With r2SCAN, we obtain for a neutral Zr-on-Co antisite in ZrNbCo4 (space group F-43m) (24-atom cell, from the pure elements) a defect formation enthalpy ΔH_f of 1.12 eV.